Computed values

Calculations on UPd2Ge2 in #139 with r2SCAN yield an imaginary dielectric function ε2 (interband only) at 3 eV of 9.6 and an imaginary dielectric function ε2 (interband only) at 5 eV of 9.3. Calculations on CdAsBr in #11 with r2SCAN+rVV10 yield a valence band DOS mass of 2.1 m₀, a valence-band effective DOS at room temperature of 7.7e+19 cm⁻³ and a splitting of the top two valence bands of 1.16 eV. With r2SCAN, we obtain for NbV2W in #123 an average Bader charge of Nb of -0.05 e, an average Bader charge of V of 0.48 e and an average Bader charge of W of -0.91 e. Calculations on La2Cu3Si3 in #38 with r2SCAN yield an average Bader volume per La atom of 21.4 Å^3, an average Bader volume per Cu atom of 15.7 Å^3 and an average Bader volume per Si atom of 19.9 Å^3. Calculations on NaLaSe2 in #166 with r2SCAN+rVV10 yield a pressure coefficient of the band gap dE_g/dP of -69.6 meV/GPa, a calculated V(dE_g/dV) of 2.58 eV, a calculated logarithmic volume derivative of the minimum direct bandgap of 2.12 eV and a hydrostatic bulk modulus of 37.0 GPa. With r2SCAN+rVV10, we obtain for RbSb4F13 in #87 a nearest-neighbour bond length d(Sb–F) of 1.93 Å, a NN F–F separation of 2.75 Å and a nearest-neighbour bond length d(Rb–F) of 2.80 Å. Calculations on Na3Pb2PaSe6 in C2/m with r2SCAN+rVV10 yield a hole effective mass along [100] of 0.42 m₀, a hole effective mass along the b axis of 0.56 m₀ and a hole effective mass mh* normal to the (001) plane of 2.9 m₀. With r2SCAN+U, we obtain for RhMoO4 in #109 a maximum sphere-projected spin moment of 0.70 μ_B and an energy by which the best altermagnetic configuration is favored over the best non-altermagnetic one of -21 meV per magnetic atom. With r2SCAN, we obtain for HfNiZn in #189 a magnitude of CQ(Zn) of 3.43 MHz and a highest nuclear quadrupole resonance frequency of zinc of 0.944 MHz. With r2SCAN, we obtain for BaAgIn2Ga in I4mm an In-site Vzz of -8.54 ×10²¹ V/m², a ηQ(In) of 0.25, a magnitude of CQ(In) of 159 MHz, a highest nuclear quadrupole resonance frequency of indium of 26.4 MHz, a Ga-site Vzz of -1.10 ×10²¹ V/m² and a ηQ(Ga) of 0.00. With r2SCAN, we obtain for Fe3Rh12Cu in #123 an average Bader charge of Fe of 0.79 e, an average Bader charge of Rh of -0.22 e and an average Bader charge of Cu of 0.26 e. Calculations on TiCuSb in #139 with r2SCAN yield a total DOS at the Fermi energy calculated with SOC of 0.51 per eV per atom. With r2SCAN+SOC, we obtain for Na4Ag2BiAs in #38 a valence-band spin splitting Δv of 0.00 meV, a linear spin-splitting coefficient for holes of 0.14 eV Å and a spin-splitting energy ΔE (CB) of 60 meV. Calculations on (NH4)2C6O8N6 in #12 with r2SCAN+rVV10 shifted to the HSE06 gap yield a long-wavelength refractive index of 2.14, a high-frequency dielectric constant ε∞ of 4.57, a real part of the complex refractive index at 589 nm of 2.94, a Δn(λ → ∞) of 1.094, a birefringence value (Δn) at λ = 589 nm of 2.635 and a direct optical absorption onset E_onset at 1 μm⁻¹ of 1.97 eV. With r2SCAN, we obtain for Y2Pd5Ga5 in #47 an imaginary dielectric function ε2 (interband only) at 0.5 eV of 111, an imaginary dielectric function ε2 (interband only) at 0.75 eV of 62, an imaginary dielectric function ε2 (interband only) at 1 eV of 29, an imaginary dielectric function ε2 (interband only) at 1.25 eV of 16, an imaginary dielectric function ε2 (interband only) at 1.5 eV of 11 and an imaginary dielectric function ε2 (interband only) at 2 eV of 8.6. Calculations on YFe2BC in #63 with r2SCAN yield a density of states at the Fermi energy of 0.29 per eV per atom.